{"compound": "homogeneous gas reaction Ta(CH3)3Cl2 + GeH3 → Ta(CH3)3Cl + GeH3Cl (abstraction route)", "method": "ωB97X-D3(BJ)", "Ta-Cl distance (reacting bond in the first reactant) [Å]": 2.33, "Ta-Cl Mayer bond order (reacting bond in the first reactant)": 1.11, "Hirshfeld charge on the Ta in the first reactant [e]": 0.68}
{"compound": "reaction intermediate of TaH(CH3)3Cl + BH3 → TaH2(CH3)3 + BH2Cl (ligand exchange, gas phase)", "system": "singlet state, old and new bonds both present", "method": "ωB97X-D3(BJ)", "Ta-Cl distance (bond that the reaction breaks) [Å]": 2.62, "Ta-Cl Mayer bond order (bond that the reaction breaks)": 0.41, "B-H distance (bond that the reaction breaks) [Å]": 1.26, "B-H Mayer bond order (bond that the reaction breaks)": 0.66, "Ta-H distance (bond that the reaction forms) [Å]": 2.03, "Ta-H Mayer bond order (bond that the reaction forms)": 0.30}
{"compound": "the gas-phase ligand exchange TaI5 + BCl3 → TaClI4 + BCl2I", "method": "ωB97X-D3(BJ)", "Ta-Cl distance (new bond in the first product) [Å]": 2.31, "Ta-Cl Mayer bond order (new bond in the first product)": 1.17, "Hirshfeld charge on the Ta in the first product [e]": 0.38, "B-I distance (new bond in the second product) [Å]": 2.11, "B-I Mayer bond order (new bond in the second product)": 1.32, "Hirshfeld charge on the B in the second product [e]": 0.11}
{"compound": "pre-reaction complex of the gas-phase protolysis TaCl5 + CH3CH2OH → Ta(CH3CH2O)Cl4 + HCl", "system": "calculated as a singlet", "method": "ωB97X-D3(BJ)", "Ta-Cl distance (bond that the reaction breaks) [Å]": 2.35, "Ta-Cl Mayer bond order (bond that the reaction breaks)": 1.05, "H-O distance (bond that the reaction breaks) [Å]": 0.97, "H-O Mayer bond order (bond that the reaction breaks)": 0.92, "Ta-O distance (bond that the reaction forms) [Å]": 2.25, "Ta-O Mayer bond order (bond that the reaction forms)": 0.38}